First-principles data

Calculations on the reaction [C4H11O3Si]H* + Ru(EtCp)2 → [C4H11O3Si]Ru(EtCp)* + EtCpH (Ru(EtCp)2 = bis(ethylcyclopentadienyl)ruthenium) at a full inhibitor layer of butyltrihydroxysilane (bound by Si(nBu)(OH)3 → SiC4H11O3* + ½ H2; 5.4 per nm²) on Cu (111), bare (surface cell area 1.48 nm², p = 10 Pa) with transition-state theory on r2SCAN+rVV10 (remark: not checked against measurements; from a constrained structure, not a true saddle; the final products' energy is unknown; the reference layer relaxed to a lower form; with estimated vibrations) yield a log10(r_net / s⁻¹) per site at 150 °C, competing reactions neglected of -76.7, a log10(r_net / s⁻¹) per site at 250 °C, competing reactions neglected of -62.2 and a log10(r_net / s⁻¹) per site at 350 °C, competing reactions neglected of -52.3.

Calculations on the reaction Ru(cymene)(chd·H)* + H2 → Ru(chd·H)(H2)* + cymene (with the co-reactant's H-H bond parted) on amorphous Ta2O5 with 4.7 OH/nm² after O-H* + Ru(cymene)(chd) → O-Ru(cymene)(chd·H)* (surface cell area 1.27 nm², p = 10 Pa) with transition-state theory on r2SCAN+rVV10 (remark: not checked against measurements; a lower path may exist; an approximate top, which may be no true saddle; an unconfirmed saddle; one patch of a glass that a learned potential made; the slab has a lower form; with estimated vibrations) yield a log10(r_net / s⁻¹) per site at 150 °C, competing reactions neglected of -9.2, a log10(r_net / s⁻¹) per site at 250 °C, competing reactions neglected of -6.8, a log10(r_net / s⁻¹) per site at 350 °C, competing reactions neglected of -5.2 and a log10(r_net / s⁻¹) per site at 450 °C, competing reactions neglected of -4.0.

Calculations on the reaction C2F3O2* → C2F3O* + O* at a full inhibitor layer of CF3COOH (bound by CF3COOH → C2O2F3* + ½ H2; 6.3 per nm²) on Ru (0001), bare (supercell area of 1.57 nm²) with transition-state theory on optB88-vdW//r2SCAN+rVV10 (remark: r2SCAN+rVV10 missed its lab check on layers' densities and losses; faster ways of decomposing weren't searched; the loss may only thin the layer; the product can fall back, so it assumes a further step that takes 1 s; the products may lie far above their lowest places; with estimated vibrations) yield a log10(r_net / s⁻¹) per site at 150 °C, competing reactions neglected of -10.0, a log10(r_net / s⁻¹) per site at 250 °C, competing reactions neglected of -8.1 and a log10(r_net / s⁻¹) per site at 350 °C, competing reactions neglected of -6.9.

Calculations on the reaction Mo(NMe2)3* + H2 → MoH(NMe2)2* + HNMe2 on amorphous MoO3 with 4.1 OH per nm² (a model of molybdenum's native oxide), carrying the product of O-H* + Mo(NMe2)4 → O-Mo(NMe2)3* + HNMe2 (surface cell area 1.46 nm², p = 10 Pa) with transition-state theory on r2SCAN+rVV10 (remark: not checked against measurements; a spin crossing wasn't calculated; a structure isn't fully relaxed; includes a rearrangement of the surface; its electronic state is in doubt; one patch of a glass that a learned potential made; the precursor's own reaction is doubtful) yield a log10(r_net / s⁻¹) per site at 150 °C, competing reactions neglected of -9.8, a log10(r_net / s⁻¹) per site at 250 °C, competing reactions neglected of -7.5, a log10(r_net / s⁻¹) per site at 350 °C, competing reactions neglected of -6.0 and a log10(r_net / s⁻¹) per site at 450 °C, competing reactions neglected of -4.9.

With transition-state theory on HSE06-D3(BJ)//r2SCAN+rVV10, we obtain for the reaction Mo(CO)6 → Mo(CO)5* + CO on α-cristobalite SiO2(101) slab terminated with OCH3 at 4.9 groups/nm² (surface cell area 1.63 nm², p = 10 Pa) (remark: r2SCAN+rVV10 missed its lab check on sticking probabilities; a lower, reacted state exists) a log10(r_net / s⁻¹) per site at 150 °C, competing reactions neglected of -11.8, a log10(r_net / s⁻¹) per site at 250 °C, competing reactions neglected of -9.6, a log10(r_net / s⁻¹) per site at 350 °C, competing reactions neglected of -8.1 and a log10(r_net / s⁻¹) per site at 450 °C, competing reactions neglected of -6.9.

With transition-state theory on r2SCAN+rVV10, we obtain for the reaction MoOCl3* + H2 → MoHOCl2* + HCl on disordered RuO2 layer on Ru(0001), with 3.8 OH per nm² (a model of ruthenium's native oxide), carrying the product of O-H* + MoOCl4 → O-MoOCl3* + HCl (surface cell area 1.57 nm², p = 10 Pa) (remark: not checked against measurements; one patch of a glass that a learned potential made) a log10(r_net / s⁻¹) per site at 150 °C, competing reactions neglected of -8.6, a log10(r_net / s⁻¹) per site at 250 °C, competing reactions neglected of -6.6, a log10(r_net / s⁻¹) per site at 350 °C, competing reactions neglected of -5.2 and a log10(r_net / s⁻¹) per site at 450 °C, competing reactions neglected of -4.1.

Calculations on the reaction MoO2Cl2 → MoO2Cl* + Cl* at a full inhibitor layer of (dimethylamino)trimethylsilane (bound by SiMe3(NMe2) + F* → C2H6N* + SiC3H9F; 2.5 per nm²) on amorphous HfO2 slab terminated by 6.7 F per nm² (surface cell area 1.19 nm², p = 10 Pa) with transition-state theory on optB88-vdW//r2SCAN+rVV10 (remark: not checked against measurements; from a constrained structure, not a true saddle; one patch of a glass that a learned potential made; the product can fall back, so it assumes a further step that takes 1 s; the slab has a lower form; with estimated vibrations) yield a log10(r_net / s⁻¹) per site at 250 °C, competing reactions neglected of -4.0, a log10(r_net / s⁻¹) per site at 400 °C, competing reactions neglected of -6.1 and a log10(r_net / s⁻¹) per site at 550 °C, competing reactions neglected of -7.3.

Calculations on the reaction [C4H9S]* + Si(OH)(OtBu)3 → OH* + [C4H9S]Si(OtBu)3 (Si(OH)(OtBu)3 = tris(tert-butoxy)(hydroxy)silane) at a full inhibitor layer of butanethiol (bound by BuSH → C4H9S* + ½ H2; 5.9 per nm²) on Mo (110), bare (surface cell area 1.54 nm², p = 10 Pa) with transition-state theory on r2SCAN+rVV10 (remark: not checked against measurements; a surface atom is drawn up, over an unknown barrier; an inhibitor lifts off the surface, over an unknown barrier; from a constrained structure, not a true saddle; the final products' energy is unknown; with estimated vibrations) yield a log10(r_net / s⁻¹) per site at 150 °C, competing reactions neglected of -104.3, a log10(r_net / s⁻¹) per site at 250 °C, competing reactions neglected of -85.1 and a log10(r_net / s⁻¹) per site at 350 °C, competing reactions neglected of -72.0.

With transition-state theory on optB88-vdW//r2SCAN+rVV10, we obtain for the reaction Ru(acac)2(CO)2 → Ru(acac)(CO)2* + acac* (Ru(acac)2(CO)2 = bis(acetylacetonato)dicarbonylruthenium) on hydroxylated m-ZrO2(-111) with 4.5 bridging OH/nm² (surface cell area 1.33 nm², p = 10 Pa) (remark: r2SCAN+rVV10 missed its lab check on sticking probabilities; a higher saddle may lie on the way; crowded by its periodic images; includes a rearrangement of the surface; the adsorbed molecule has a nearly broken bond; the product can fall back, so it assumes a further step that takes 1 s) a log10(r_net / s⁻¹) per site at 150 °C, competing reactions neglected of -2.5, a log10(r_net / s⁻¹) per site at 250 °C, competing reactions neglected of 0.2, a log10(r_net / s⁻¹) per site at 350 °C, competing reactions neglected of -0.9 and a log10(r_net / s⁻¹) per site at 450 °C, competing reactions neglected of -3.1.

With transition-state theory on r2SCAN+rVV10, we obtain for the reaction C4H7O2* + H2 → nPrCOOH + H* at a full inhibitor layer of butanoic acid (bound by nPrCOOH → C4H7O2* + ½ H2; 5.6 per nm²) on pristine (100) surface of TiN (surface cell area 1.78 nm², p = 10 Pa) (remark: this method missed its lab check on layers' densities and losses; other bonds change too; the loss may only thin the layer) a log10(r_net / s⁻¹) per site at 150 °C, competing reactions neglected of -28.0, a log10(r_net / s⁻¹) per site at 250 °C, competing reactions neglected of -22.0, a log10(r_net / s⁻¹) per site at 350 °C, competing reactions neglected of -18.0 and a log10(r_net / s⁻¹) per site at 450 °C, competing reactions neglected of -15.1.

Calculations on the reaction [C4H9S]* + MoO2Cl2 → Cl* + [C4H9S]MoO2Cl at a full inhibitor layer of butanethiol (bound by BuSH + OH* → C4H9S* + H2O; 5.8 per nm²) on hydroxylated (0001) face of hexagonal La2O3 at an areal OH density of 10.0 nm⁻² (surface cell area 1.20 nm², p = 10 Pa) with transition-state theory on HSE06-D3(BJ)//r2SCAN+rVV10 (remark: not checked against measurements; from a constrained structure, not a true saddle; in the adsorbed product the ligand only bridges to the surface; other bonds change too; the constraint may raise the top; the slab has a lower form; the surface has many forms, and lower ones may exist; with estimated vibrations) yield a log10(r_net / s⁻¹) per site at 250 °C, competing reactions neglected of -9.1, a log10(r_net / s⁻¹) per site at 400 °C, competing reactions neglected of -7.3 and a log10(r_net / s⁻¹) per site at 550 °C, competing reactions neglected of -6.2.

Calculations on the reaction Si-H* + HfCp(NMe2)3 → Si-Hf(NMe2)3* + CpH (HfCp(NMe2)3 = (cyclopentadienyl)tris(dimethylamido)hafnium) on Si(110), with one H on each top Si atom (1.25 nm² cell, gas at 10 Pa) with transition-state theory on optB88-vdW//r2SCAN+rVV10 (remark: r2SCAN+rVV10 missed its lab check on sticking probabilities; with estimated vibrations) yield a log10(r_net / s⁻¹) per site at 150 °C, competing reactions neglected of -20.5, a log10(r_net / s⁻¹) per site at 250 °C, competing reactions neglected of -17.1, a log10(r_net / s⁻¹) per site at 350 °C, competing reactions neglected of -14.8 and a log10(r_net / s⁻¹) per site at 450 °C, competing reactions neglected of -13.1.

With transition-state theory on rev-vdW-DF2//r2SCAN+rVV10, we obtain for the reaction Cl* + Si3H8 → H* + SiH(SiH3)2Cl on Si0.5Ge0.5(100)-(2×1), with one Cl on each dimer atom (1.22 nm² cell, gas at 10 Pa) (remark: this method missed its lab check on sticking probabilities; one random arrangement of the alloy) a log10(r_net / s⁻¹) per site at 150 °C, competing reactions neglected of -14.2, a log10(r_net / s⁻¹) per site at 250 °C, competing reactions neglected of -11.8, a log10(r_net / s⁻¹) per site at 350 °C, competing reactions neglected of -10.0 and a log10(r_net / s⁻¹) per site at 450 °C, competing reactions neglected of -8.8.

With transition-state theory on HSE06-D3(BJ)//r2SCAN+rVV10, we obtain for the reaction Ru(tmm)(CO)3 → Ru(tmm)(CO)2* + CO (Ru(tmm)(CO)3 = tricarbonyl(trimethylenemethane)ruthenium) at a full inhibitor layer of (dimethylamino)trimethylsilane (bound by SiMe3(NMe2) + H* → SiC3H9* + C2H7N; 2.8 per nm²) on hydroxylated wurtzite ZnO(0001) (5.6 bridging OH/nm²) (surface cell area 1.44 nm², p = 10 Pa) (remark: not checked against measurements; a structure isn't fully relaxed; from a constrained structure, not a true saddle; the final products' energy is unknown; the polar slab has an unscreened field; with estimated vibrations) a log10(r_net / s⁻¹) per site at 150 °C, competing reactions neglected of -37.0, a log10(r_net / s⁻¹) per site at 250 °C, competing reactions neglected of -30.1 and a log10(r_net / s⁻¹) per site at 350 °C, competing reactions neglected of -25.5.

Calculations on the reaction [C4H9S]* + MoO2Cl2 → Cl* + [C4H9S]MoO2Cl at a full inhibitor layer of butanethiol (bound by BuSH + OH* → C4H9S* + H2O; 5.7 per nm²), less one molecule per cell, on wurtzite-type CoO(0001) surface with a bridging OH coverage of 5.7 nm⁻² (model of the native oxide of Co) (surface cell area 1.40 nm², p = 10 Pa) with transition-state theory on rev-vdW-DF2//r2SCAN+rVV10 (remark: not checked against measurements; from a constrained structure, not a true saddle; its electronic state is in doubt; other bonds change too; the separated products may be too high; the top may be a constrained point on the way into the layer; this method nearly closes the oxide's gap; with estimated vibrations) yield a log10(r_net / s⁻¹) per site at 250 °C, competing reactions neglected of -7.5, a log10(r_net / s⁻¹) per site at 400 °C, competing reactions neglected of -5.9 and a log10(r_net / s⁻¹) per site at 550 °C, competing reactions neglected of -4.9.

Calculations on the reaction Ru(tmm)(CO)3 → C7H5O3Ru* + H* (by C-H scission; Ru(tmm)(CO)3 = tricarbonyl(trimethylenemethane)ruthenium) at a full inhibitor layer of butanethiol (bound by BuSH → C4H9S* + ½ H2; 6.1 per nm²), less one molecule per cell, on bare W(110) (1.48 nm² cell, gas at 10 Pa) with transition-state theory on r2SCAN+rVV10 (remark: not checked against measurements; assumes that the H is carried off; the reference layer relaxed to a lower form; with estimated vibrations) yield a log10(r_net / s⁻¹) per site at 150 °C, competing reactions neglected of -14.3, a log10(r_net / s⁻¹) per site at 250 °C, competing reactions neglected of -12.2 and a log10(r_net / s⁻¹) per site at 350 °C, competing reactions neglected of -10.7.